DFT results

When a surface Mo atom (bonded to 10 Mo, and to O of the adsorbate; 0.1 Å above the adsorbate-free surface's top heavy atom; one of 2 alike) beside intact adsorbed MeSO3H on clean Mo(110) surface (adsorption density 0.89 nm⁻²) is calculated with PBEsol ΔSCF on r2SCAN+rVV10 geometries (remark: its lab check passed, but had no case like this; at best metastable, as a reacted form is lower), the EB(Mo 3d5/2) (EF = 0, calibrated to one experimental line) is 227.80 eV and the Mo 3d5/2 binding energy shift relative to the substrate peak is -0.10 eV.
We ran PBEsol ΔSCF on r2SCAN+rVV10 geometries on an O atom (in C2H8HfInO3; bonded to Hf and In; accepting an H bond from O) of the adsorbed product of the step Hf-O-H* + InMe3 → Hf-O-InMe2* + CH4 (earlier: HfCl4 binds at O-H and loses Cl as HCl, then H2O replaces the grafted group's Cl with OH, releasing HCl (three times)) on (101)-oriented α-cristobalite SiO2 with a single-silanol surface concentration of 4.9 × 10¹⁴ cm⁻² (adsorption density 0.61 nm⁻²) (remark: its lab check passed, but had no case like this; the product may have lower forms) and found that its oxygen 1s ionisation energy referred to the adsorbate-free surface's vacuum level after calibration against a single measured line is 535.68 eV and its O 1s binding energy shift relative to the substrate peak is -2.26 eV.
We ran r²SCAN on a Ga atom (bonded to 4 O; 2.99 Å from the defect) at an O vacancy (charge +2; the missing O was bonded to 2 In and 1 Ga; nearest metals In at 2.5 Å, Ga at 3.0 Å, In at 3.0 Å, Zn at 3.1 Å and In at 3.3 Å) in reduced-density amorphous InGaZnO4 (ρ = 5.53 g cm⁻³) (remark: not checked against measurements; a learned potential made the glass; without the cell's charged background, about 0.2 eV higher per unit of positive charge; with the core hole its sign may differ) and found that its initial-state chemical shift of the Ga 1s binding energy from its mean in the defect-free film is 0.12 eV and its initial-state contribution to the Ga 1s binding energy shift, referenced to the same atom with no defect present is 0.20 eV.
We ran r²SCAN on a Ga atom (neighbours O at 1.86, 1.86 and 1.87 Å; H at 1.59 Å; nearest metal In at 3.06 Å; 1.59 Å from the defect) at an O vacancy holding one H (charge -1; as H on metal; the missing O was bonded to 1 In, 1 Ga and 1 Zn; nearest metals Ga at 1.6 Å, In at 2.2 Å, Zn at 2.9 Å, In at 3.3 Å and In at 3.5 Å) in amorphous In-Ga-Zn-O (In:Ga:Zn = 5:1:6) (remark: such values missed their lab check; a learned potential made the glass; it may ionize in a larger cell; metals trap two of the electrons, and in HSE06 such forms are almost never as stable as charge +1) and found that its gallium-71 quadrupolar coupling C_Q is -15.6 MHz and its quadrupolar asymmetry is 0.59.
When the reaction Al(Me-amd)* → Al* + Me-amd* on Al-terminated RuAl(100) (Me-amd: N,N'-dimethylacetamidinate) is calculated with r2SCAN+rVV10//rev-vdW-DF2 (remark: the same calculation in rev-vdW-DF2 missed its lab check), the Ea from the adsorbed reactant is 0.13 eV.
When the gas-phase dissociative electron attachment e⁻ + InCl3(NMe3) → InCl2(NMe3) + Cl⁻ is calculated with r2SCAN-D4//ωB97X-D3(BJ) (remark: not checked against measurements), the thermochemical threshold Eth(0 K) is 0.43 eV.
When a C atom (bonded to 3 H and N; one of 8 alike) of intact adsorbed Hf(NMe2)4 on fluorinated m-HfO2(-111) at a coverage of 18.3 F atoms nm⁻² (adsorption density 0.76 nm⁻²) is calculated with HSE06 ΔSCF on r2SCAN+rVV10 geometries (remark: its lab check passed, but had no case like this; the surface is metastable, as it has a lower form; a bond of the surface opens), the carbon 1s ionisation energy referred to the adsorbate-free surface's vacuum level after calibration against a single measured line is 292.40 eV.
We ran HSE06 on a Ga-site vacancy in hexagonal GaN (charge -1, spin 1, about Cs symmetry, nucleus: Ga with 4 N at 1.87 to 2.01 Å, 4.68 Å from the atom with the most spin) (remark: the isotropic part lacks core polarization) and found that its ⁶⁹Ga isotropic hyperfine coupling is -5.81 MHz and its ⁶⁹Ga anisotropic hyperfine parameter b (A∥ = a + 2b) is 0.45 MHz.